Simulation summary

With r2SCAN, we obtain for an O atom (of a hydroxyl; neighbours Ga at 1.90 Å (which has 4 O), Zn at 2.04 Å (4 O); H at 0.981 Å; 0.98 Å from the defect) at interstitial H (charge +1; as a hydroxyl; nearest metals Ga at 2.4 Å, Zn at 2.6 Å, In at 2.6 Å, Ga at 3.1 Å and Ga at 3.5 Å) in a-InGaZnO (In:Ga:Zn = 1:1:4) (remark: not checked against measurements; a learned potential made the glass; without the cell's charged background, about 0.2 eV higher per unit of positive charge; with the core hole its sign may differ) an initial-state O 1s binding-energy shift (relative to its element's mean in the defect-free film) of 1.10 eV and an initial-state O 1s binding-energy shift (relative to the same atom without the defect) of 1.55 eV.

Calculations on the reaction Hf* + F* + Ga(NMe2)3(g) → Hf(NMe2)* + GaF(NMe2)2(g) at a top Hf atom (originally bonded to 5 F and 1 O) on amorphous HfO2 (6.7 F nm⁻²) (1.19 nm² cell) with HSE06-D3(BJ)//r2SCAN+rVV10 (remark: not checked against measurements; one patch of a glass that a learned potential made; the surface is metastable, as it has a lower form) yield a reaction energy of the ligand's uptake of -0.03 eV.

Calculations on wurtzite ZnO doped with 8.33% Be on the cation sites ((0001) film at 0% biaxial strain, one quasi-random Zn44Be4O48 cell) with r2SCAN+rVV10 yield a volume per cation site of 22.41 Å³, a c/a ratio of 1.612, a mean internal parameter u of 0.3795 and a mean in-plane stress (positive if tensile) of 0.0 GPa.

Calculations on the gas-phase reaction MoOCl4 + Si(CH3)(OSiH3)3 → MoO(CH3)Cl3 + SiCl(OSiH3)3 (second reactant: a molecular model of a methyl; surface modeled: a low-k organosilicate) with transition-state theory with Eckart tunneling on ωB97M-V//ωB97X-D3(BJ) (remark: not checked against measurements) yield a log10 of the rate constant in cm³ molecule⁻¹ s⁻¹ (100 °C, high-pressure limit) of -39.2, a log10 of the rate constant in cm³ molecule⁻¹ s⁻¹ (200 °C, high-pressure limit) of -34.4, a log10 of the rate constant in cm³ molecule⁻¹ s⁻¹ (300 °C, high-pressure limit) of -31.3 and a log10 of the rate constant in cm³ molecule⁻¹ s⁻¹ (400 °C, high-pressure limit) of -29.0.

Calculations on V_O near the a-ZrO2/a-Al2O3 interface (0.9 Å into the amorphous Al2O3 from interface 1, at a site bonded to 2 Al + 1 Zr, Fermi level at the VBM of amorphous ZrO2, against O2 molecules) with r2SCAN (remark: one site in one model; includes a wider rearrangement of the stack; not converged with the cell's size; not checked against measurements) yield a formation energy (charge +1) of 3.46 eV and a formation energy (charge 0) of 6.48 eV.

With r2SCAN, we obtain for Se_O in bixbyite In2O3 (charge +2, atom: Se with 1 O at 1.84 Å and 3 In at 2.45 to 2.69 Å, part of the defect) a Bader charge of Se (ground state) of -0.06 e.

Calculations on a Ga atom (bonded to 4 O at 1.83 to 1.92 Å) in a-InGaZnO (In:Ga:Zn = 2:2:1) (defect-free, quenched sample 8) with r2SCAN with semicore states (remark: such values missed their lab check; a learned potential made the glass) yield a quadrupole coupling C_Q of ⁷¹Ga of -16.0 MHz.

With CCSD(T)//PBE0-D3(BJ), we obtain for the gas-phase reaction Ba(EtCp)2 → Ba(EtCp) + EtCp (remark: not checked against measurements) a bond dissociation enthalpy at 298 K of 368.2 kJ/mol.